Compound, System, Method, Remark, Result
"hydroxylated α-cristobalite SiO2(101) (single silanols, 4.9 OH/nm²)", "O atom (in a molecule with no bond to the surface; bonded to C; accepting 2 H bonds from O) of intact adsorbed MeCHO, surface coverage 0.61 nm⁻²", r²SCAN ΔSCF on r²SCAN+rVV10 geometries, "not checked against measurements; at best metastable, as a reacted form is lower; less sure, as electrons probably drifted into a level that the hole pulls down", core-level O 1s binding-energy shift (relative to O bonded to C in gaseous MeCHO) 0.45 eV; final-state (screening) part of the O 1s shift (relative to O bonded to C in gaseous MeCHO) -1.05 eV
clean RuAl(110), "O atom (bonded to Mo, and to Al and Ru of the surface) of intact adsorbed MoO2Cl2, surface coverage 1.00 nm⁻²", PBEsol ΔSCF on r²SCAN+rVV10 geometries, "not checked against measurements; partly dissociated, with a bond stretched by over 18%; at best metastable, as a reacted form is lower", O 1s binding energy shift relative to O bonded to Mo in gas-phase MoO2Cl2 (work function of the adsorbate-free surface added) -3.28 eV
adsorbate-free Cu(111), "O atom (in OS; bonded to S, and to Cu of the surface) of reacted SOCl2 (split into OS (on Cu) and 2 × Cl (on Cu)), surface coverage 1.14 nm⁻²", PBEsol ΔSCF on r²SCAN+rVV10 geometries, not checked against measurements; other products may be lower, O 1s binding energy shift relative to O bonded to S in gas-phase SOCl2 (work function of the adsorbate-free surface added) -4.59 eV
a-HfO2 on a-SiO2, O atom (bonded to 3 Hf at 2.05 to 2.08 Å; 4.7 Å into the amorphous HfO2 from the interface) in a stack, r²SCAN ΔSCF on HSE06 geometries, atoms' shifts narrowly missed their lab check; one small model of the interface, ΔBE(O 1s) vs. the amorphous HfO2 interior mean -0.43 eV
a-In-Zn-O (cation ratio In:Zn = 5:1), "O atom (neighbours In at 2.17 Å (which has 5 O), In at 2.19 Å (6 O), In at 2.26 Å (5 O), In at 2.28 Å (5 O)), defect-free quenched configuration #1", HSE06 ΔSCF on r²SCAN geometries, not checked against measurements; a learned potential made the glass, O 1s XPS binding energy shift vs. the mean over O atoms in the defect-free film 0.29 eV
a-In–Ga–Zn–O with cation ratio In:Ga:Zn = 1:3:6, "O atom (neighbours Ga at 1.84 Å (which has 4 O), Ga at 1.88 Å (4 O), Zn at 1.98 Å (4 O); 3.63 Å from the defect) at an O vacancy (charge 0; the missing O was bonded to 2 Ga and 1 Zn; nearest metals Ga at 1.3 Å, Ga at 1.3 Å, Zn at 3.0 Å, Zn at 3.0 Å and Zn at 3.5 Å)", r²SCAN ΔSCF, not checked against measurements; a learned potential made the glass; includes a lasting rearrangement of the glass, O 1s XPS binding energy shift vs. the mean over O atoms in the defect-free film 0.01 eV
a-In–Ga–Zn–O with cation ratio In:Ga:Zn = 1:3:2, "O atom (neighbours Ga at 1.86 Å (which has 4 O), Zn at 2.09 Å (4 O), In at 2.13 Å (5 O), In at 2.39 Å (6 O)), defect-free quenched configuration #2", HSE06 ΔSCF on r²SCAN geometries, not checked against measurements; a learned potential made the glass, O 1s XPS binding energy shift vs. the mean over O atoms in the defect-free film -0.24 eV
a-In-Ga-O (cation ratio In:Ga = 1:1), "O atom (of a hydroxyl; neighbours In at 2.18 Å (which has 6 O), In at 2.19 Å (6 O); H at 0.981 Å; 0.98 Å from the defect) at interstitial H (charge +1; as a hydroxyl; nearest metals In at 2.7 Å, In at 2.7 Å, In at 2.7 Å, Ga at 3.0 Å and In at 3.3 Å)", r²SCAN ΔSCF, "a learned potential made the glass; without the cell's charged background, about 0.2 eV higher per unit of positive charge", O 1s XPS binding energy shift vs. the mean over O atoms in the defect-free film 0.78 eV